matlockite-type BaFI / HSE06@PBE / calculated max. energy gap near E_F 4.993 eV / calculated energy gap between occupied and unoccupied states 4.993 eV
lithium niobate-type magnesium titanium trioxide, P_Mg center, 1/8 substitution / MS0 (remark: doubtful: it includes the strain energy of another functional's geometry) / ΔE_sub 6.21 eV